| Formula | Case | Theory | Remark | γDW [mJ/m²] |
|---|---|---|---|---|
| 180-degree domain wall lying in (010) in ferroelectric Pca21 HfO₂ | in-register polar layers with reversed tetragonal pattern (locally Pbca), a strained 0%, b strained +3% | HSE06 on r2SCAN+rVV10 geometries | not checked against measurements | 4.5 |